Compound & Symmetry & System & Method & Remark & Result \\
\hline
reaction Mo(cyclo[CCHCHCHCH])(Cp)* → Mo(Cp)* + cyclo[CCHCHCHCH]* on Mo/N-terminated β-Mo2N(001) & - & - & RPBE//rev-vdW-DF2 & this method puts whole depositions too far uphill; an adsorbate's ring lies on the surface, and has nearly left its metal & ΔE$_r$ (each adsorbed species calculated separately) -0.18 eV \\
amorphous In-Ga-Zn oxide (In:Ga:Zn = 2:1:3) & - & H atom (of a hydroxyl; nearest O at 0.975 and 2.30 Å; its O has Ga at 1.98 Å (which has 4 O), Zn at 2.25 Å (5 O), In at 2.29 Å (6 O)) at interstitial H (charge +1; as a hydroxyl; nearest metals Ga at 2.4 Å, Zn at 2.6 Å, Zn at 2.7 Å, In at 2.7 Å and Ga at 3.0 Å) & HSE06 on r2SCAN geometries & such values missed their lab check, which had only other elements; a learned potential made the glass & C_Q(²H) 0.273 MHz; quadrupolar asymmetry 0.06 \\
GaN (gallium nitride) & - & Sn–H complex (Sn$_{Ga}$–H$_{i}$), total magnetic moment 1 μB for q = +1 and 0 μB for q = 0, metastable configuration at q = +1 & HISS + one-dimensional multiphonon theory with HSE06 coupling & one charge is never the lowest (negative U); such values missed their lab check badly, and real capture can be far faster & σ$_p$(T = 300 K) for direct multiphonon capture of a hole at a defect of charge 0 9.5e-17 cm² \\
W(110) (clean surface) & - & ordered monolayer of C6H6O (R-OH → RO* + ½ H2, R = phenyl), 4.72 molecules/nm², 2 per cell & rev-vdW-DF2 & not checked against measurements & bare-substrate work function 5.10 eV \\
reaction Co(tmeda)Cl2* → Co(tmeda)Cl* + Cl* on Si-terminated CoSi2(111) precovered with 6.1 Co per nm² & - & 1.49 nm² cell, tmeda: tetramethylethylenediamine & rev-vdW-DF2 & the saddle has no imaginary mode on a rigid slab & d$_{TS}$(Co-Cl), breaking bond 2.68 Å; net atomic Bader charges summed over the adsorbate in the transition state -0.36 e; ZPE correction to the forward barrier 0.00 eV \\
interstitially incorporated K in amorphous HfSiO$_4$ & - & E$_F$ at midgap & HSE06 on r2SCAN geometries & not checked against measurements; a learned potential made the glass & most stable charge state 1 e \\
C_Si defect near the SiO$_2$/4H-SiC interface, polar-face model 3 & - & interface 1 between SiO$_2$ and the Si face, (0001), of 4H-SiC, site 0.8 Å into the 4H-SiC, bonded to 3 C and 1 O & HSE06 hybrid DFT & one site in one model & net spin moment, q = 0 0.00 μB; nearest-neighbor distance of the C atom, to O, charge state 0 1.470 Å; IAO charge of the C atom, charge state 0 0.28 e \\
Co-doped Σ3 (112)[1$\bar{1}$0] symmetric tilt grain boundary of fcc Rh & - & Rh substitutional site, 0.5 Å off the boundary plane, 1 solute/0.71 nm² & r2SCAN meta-GGA & this method missed its lab check & segregation energy relative to a substitutional site in bulk Rh (negative = favorable segregation) 0.02 eV \\
HfO2 & Pca21 & N on O's site next to N on O's site, charge +1, spin 1/2, on the O site with 3 Hf at a mean 2.10 Å and the O site with 3 Hf at a mean 2.10 Å, about C1 symmetry, nucleus: Hf with 5 O at 2.03 to 2.19 Å and 2 N at 2.05 to 2.19 Å, 2.05 Å from the atom with the most spin & r2SCAN on HSE06 geometries & the electron may be partly the host's own; the isotropic part lacks core polarization & ¹⁷⁷Hf Fermi contact hyperfine interaction -15.5 MHz; ¹⁷⁷Hf dipolar HFC A$_{dip}$ (A∥ = A$_{iso}$ + 2A_dip) 1.48 MHz \\
anatase TiO$_2$ & I4$_1$/amd, tetragonal & Fe substituting for Ti, total magnetization (μB): 4 for q = 0, 5 for q = -1 & HISS & this method missed its lab check & charge-state transition level (0/1-) referenced to the VBM 1.25 eV; charge-state transition level (0/1-) under the CBM 3.22 eV \\
wurtzite AlN & P63mc & K on Al's site, charge +1, spin 3/2, about C3v symmetry, nucleus: N with 4 Al at 1.90 to 1.97 Å and 1 K at 2.92 Å, 3.19 Å from the atom with the most spin & DD-PBE0 on HSE06 geometries & a state with opposed spins is lower; the ground state is unsure & a$_{iso}$(¹⁴N) 0.79 MHz; ¹⁴N dipolar HFCC A$_{dip}$ (A∥ = A$_{iso}$ + 2A_dip) 0.15 MHz; C$_Q$(¹⁴N) 0.24 MHz; spin-up minus spin-down electron count in the atom's Voronoi cell 0.022 electrons \\
Mo3Al & Pm-3n & free-standing 1.18 nm thick (100) film, 9 atomic layers, both faces Al/Mo-terminated & PBEsol on rescaled r2SCAN geometries & - & density of states at the Fermi level 0.752 states/(eV atom) \\
amorphous In-Ga mixed oxide with a molar In-to-Ga ratio of 2:1 & - & O atom (bonded to 3 In and 1 Ga; 3.65 Å from the defect) at interstitial H (charge +1; as a hydroxyl; nearest metals In at 2.5 Å, Ga at 2.6 Å, In at 2.6 Å, Ga at 2.8 Å and In at 2.8 Å) & LAK on r2SCAN geometries & such values missed their lab check; a learned potential made the glass & ¹⁷O quadrupole coupling constant (C_Q) -3.05 MHz \\
bare Ru(0001) & - & band of the bend of CH bonded to two C and Ru (mixed with the C-C stretch of CH bonded to two C and Ru; the 2nd highest in wavenumber of 7 such; 2 modes per cell) at the reacting site after the step C5H5* → C5H4* + H* (earlier: Cp is adsorbed alone), 1.0 nm² cell & r2SCAN+rVV10 & not checked against measurements; the product may have lower forms & integrated IR absorption intensity per cell, polarised along the surface normal 0.2 km/mol \\
In-Ga-Zn oxide (amorphous, 10:1:1 metal atomic ratio) & - & In atom (bonded to 5 O; 2.96 Å from the defect) at interstitial H (charge +1; as a hydroxyl; nearest metals Zn at 2.5 Å, In at 2.8 Å, In at 2.9 Å, In at 3.0 Å and In at 3.0 Å) & r2SCAN meta-GGA & such values missed their lab check, which had only other elements; a learned potential made the glass; the structure isn't a minimum in HSE06; includes a lasting rearrangement of the glass & ¹¹⁵In quadrupolar coupling constant C_Q -198 MHz; quadrupolar asymmetry 0.77 \\
RC for the gas-phase protolysis Ta(N(CH$_3$)$_2$)5 + CH$_3$OH → Ta(N(CH$_3$)$_2$)4(CH$_3$O) + HN(CH$_3$)$_2$ & - & in the singlet electronic state & ωB97X-D3(BJ) & - & tantalum–nitrogen distance for the bond that the reaction cleaves 2.07 Å; tantalum-nitrogen bond order from Mayer analysis for the bond that the reaction breaks 0.99; hydrogen–oxygen distance for the bond that the reaction cleaves 0.96 Å; hydrogen-oxygen bond order from Mayer analysis for the bond that the reaction breaks 0.92; r(Ta–O) for the bond made in the reaction 2.43 Å; MBO of the Ta–O bond that forms in the reaction 0.30 \\